DFT results

| Crystal | System | Theory | Remark | Combined formation (lowest) and long-range migration energy, E_f + E_b, in the +1 charge state [eV] |
|---|---|---|---|---|
| interstitial H in amorphous InGaZnO4 (cooled at 270 K/ps) | 168-atom sample no. 8, Fermi level at the conduction band minimum, against ½H2 | DD-PBE0 | a learned potential made the glass; the activation energy is too high, to judge by measurements; the highest saddle's energy is only estimated | 0.70 |